Calculated properties

Formula & Space group & Functional & V/N [Å3/atom] \\
\hline
Ba$_2$SrZn & Cmm2, #35 & PET-OMAD-S (machine-learned potential) & 42.5 \\